compound	case	method	remark	ionization potential [eV]
AcFBrI	2D slab	DFT-HSE06	doubtful	7.38